{"compound": "thermal ALD of Ru on Ru(0001) from Ru(tmm)(CO)3, then NH3", "system": "doses: 10 Pa for 2 s then 100 Pa for 10 s, with 5 s purges, tmm: trimethylenemethane", "method": "a mean-field microkinetic model on optB88-vdW//rev-vdW-DF2 (worse than guessing on published processes)", "remark": "this model missed its lab check; the model has no sink for the precursor's carbon, so any that stays limits growth; no growth of Ru, with solid C favoured; that may be false, as this functional puts deposition too far uphill", "net Ru loading per cycle at T = 100 °C [atoms/nm²]": 0.00}